Cleavage through a sheet of Mn on Cu sites in the (111) plane of Cu (space group Fm-3m) (18.09 Mn per nm² or 1 per primitive cell of the plane, neutral cell, cut between atomic planes 2.06 Å apart) was studied in PBEsol on rescaled r2SCAN geometries (remark: not checked against measurements), where its change in the rigid work of separation per Mn atom (from the pure crystal's) equals 0.30 eV, its peak traction (in rigid separation, estimated at r2SCAN's peak opening) equals 29.1 GPa and its relative change in the peak traction (from the pure crystal's, estimated at r2SCAN's peak opening) equals 22.8 %.